PBEsol on HSE06 geometries gives a hafnium dopant on an aluminum site (Hf_Al) in theta-aluminum oxide (space group C2/m) (charge 0, spin 1/2, on the Al site with 6 O at a mean 1.93 Å, about Cs symmetry, nucleus: Al with 4 O at 1.76 to 1.79 Å, 3.0 Å from the atom with the most spin, mean of 2 alike) (remark: the isotropic part lacks core polarization) an isotropic hyperfine parameter a for ²⁷Al of 30.8 MHz and a ²⁷Al dipolar hyperfine coupling b (A∥ = a_iso + 2b) of 5.53 MHz. PBEsol on HSE06 geometries gives B on Al's site next to S on N's site in wurtzite AlN (space group P63mc) (charge 0, spin 1/2, about Cs symmetry, nucleus: Al with 4 N at 1.87 to 1.93 Å, 3.09 Å from the atom with the most spin, mean of 2 alike) (remark: this charge is never the stable one; the isotropic part lacks core polarization) an isotropic hyperfine parameter a for ²⁷Al of 20.0 MHz and a ²⁷Al dipolar hyperfine coupling b (A∥ = a_iso + 2b) of 1.21 MHz. HSE06 predicts that the aluminum-phosphorus pair (Al_Si–P_Si) in zircon-type hafnium orthosilicate (charge -1, spin 1/2, about C1 symmetry, nucleus: Al with 4 O at 1.72 to 1.73 Å, part of the defect, 3.75 Å from the atom with the most spin) (remark: this charge is never the stable one; the isotropic part lacks core polarization) has an isotropic hyperfine parameter a for ²⁷Al of -0.18 MHz and a ²⁷Al dipolar hyperfine coupling b (A∥ = a_iso + 2b) of 0.25 MHz.